Computed values

Formula & Symmetry & Functional & G [GPa] & Tensile modulus [GPa] \\
\hline
Ni4VO4(PO4)F2 & P21/c & r²SCAN+U & 47 & 125 \\